crystal; space group; system; theory; remark; E_f [eV per atom]
CrNi5O8; R-3m; -; PBE+U; -; -1.28
Si2CGe; P-4m2; -; PBEsol; -; 0.28
HfZr3Si4; Pm; -; LDA; -; -1.01
Nb3AsP2; Cm; Cm chemical order, 50% hetero-pairs; PBEsol; -; -0.98
TaSiGe2; R3m; -; PBEsol; -; 0.63
ordered Mg0.5Zn0.5O; P4/mmm; -; PBE; -; -2.02
Ga2Al2N3P; P3m1; -; PBEsol; doubtful: it includes the strain energy of another functional's geometry; -0.74
SnNiTi5Ge; Amm2; -; PBE; -; -0.32
Pb4AuRh; I422; -; MACE-MPA-0 (machine-learned potential); -; -0.05
MnCaTe2; C2/m; -; SevenNet-l3i5 (machine-learned potential); -; -0.82
Hg13Au6Ni3Sr4; P-6m2; -; PBE; -; -0.23
Ga8MgNa; C2/m; -; PET-MAD-S 1.6 (machine-learned potential); -; -0.11